Computed values

Task: estimate the DFT (r2SCAN) result for Si (Fd-3m) with Ti on 3.12% of the Si sites (1.5×10²¹ cm⁻³) (periodic array of neutral dopants, at the undoped r2SCAN lattice, no spin-orbit coupling) (remark: not checked against measurements).
Answer: theoretical EC − EV of the undoped host 0.779 eV

Q: What does LAK on r2SCAN geometries give for GaN (P63mc) with P on 1.39% of the N sites (6.1×10²⁰ cm⁻³) (periodic array of neutral dopants, at the undoped r2SCAN lattice, no spin-orbit coupling) (remark: not checked against measurements)?
A: The theoretical EC − EV of the undoped host is 2.699 eV.